GGA-PBEsol predicts that CrMnAsP (Pm) (1 + 1 superlattice) has an As–neighbour distance averaged over the 8 closest atoms of 2.485 Å and a P–neighbour distance averaged over the 8 closest atoms of 2.473 Å.